[r²SCAN on HSE06 geometries] zinc-blende GaP (F-43m), vacancy of Ga next to interstitial H, charge 0, spin 1, about C3v symmetry (remark: such values missed their lab check; not corrected for spin contamination): D_SS = 655 MHz, magnitude of the transverse zero-field splitting from dipolar spin-spin coupling alone = 0.00 MHz
[PBEsol on HSE06 geometries] zincblende SiC, B_Si-V_Si pair, polytype 3C, defect charge -1, total spin 1, point group close to Cs (remark: such values missed their lab check; the ground state is unsure; may be spin-contaminated; not corrected for spin contamination; values under 150 MHz may be the supercell's): D_SS = 2743 MHz, magnitude of the transverse zero-field splitting from dipolar spin-spin coupling alone = 60 MHz
[HSE06] cubic diamond (C), Si_C-V_C pair, 0 charge state, S = 1, nearly D3d (remark: such values missed their lab check; not corrected for spin contamination): D_SS = 949 MHz, magnitude of the transverse zero-field splitting from dipolar spin-spin coupling alone = 0.00 MHz
[HSE06] theta-Al2O3 (C2/m), N_O-V_Al pair, charge -2, spin 1, on the Al site with 4 O at a mean 1.77 Å and the O site with 3 Al at a mean 1.83 Å, about Cs symmetry (remark: such values missed their lab check; not corrected for spin contamination): D_SS = 47806 MHz, magnitude of the transverse zero-field splitting from dipolar spin-spin coupling alone = 408 MHz